compound  space group  system  functional  remark  surface energy σ [J m-2]
Ta$_{4}$GaC$_{3}$  P6$_{3}$/mmc, #194  (20-23) surface plane  r²SCAN  -  2.45
SrZnSnSe$_{4}$  Ama2, #40  (110) surface plane  r2SCAN+rVV10  -  0.40
Ta$_{4}$NiGa  P4/mcc, #124  (100) surface plane, nonmagnetic calculation  r²SCAN  -  2.89
BiTeSe$_{4}$  P2/m, #10  (20-1) surface plane  r2SCAN+rVV10  -  0.24
Ag2ZnSiTe4  I-4  (110) surface  r²SCAN  -  0.42
ZrSb12O20  I23  (310) surface  r²SCAN  perhaps lowered by a distortion  0.25
BiInO2  R-3m  (01-15) surface  r2SCAN+rVV10  -  0.93
Fe5Al8  I-43m  (110) surface  r²SCAN  -  1.50
MgNi6As4  P-6m2  (30-31) surface, no spin  r²SCAN  -  0.96
La$_{8}$Ge$_{5}$Se  I-4, #82  (100) surface plane  r²SCAN  -  0.89
alpha-Ga2O3  R-3c  (0001) surface  r²SCAN  -  1.23
LiTaO2  P63/mmc  (0001) surface  r²SCAN  may be polar  2.17